{"formula": "BiCaSr", "sg": "P4/nmm", "xc": "r2SCAN+rVV10", "formation energy [eV/atom]": -0.9}
{"formula": "Zn4Au3Pt2", "sg": "C2/m", "xc": "DFT-r2SCAN", "formation energy [eV/atom]": -0.4}
{"formula": "K2RbCsH4", "sg": "I4/mmm", "xc": "r2SCAN+rVV10", "formation energy [eV/atom]": -0.3}
{"formula": "YPd5P2", "sg": "Immm", "xc": "DFT-r2SCAN", "formation energy [eV/atom]": -0.8}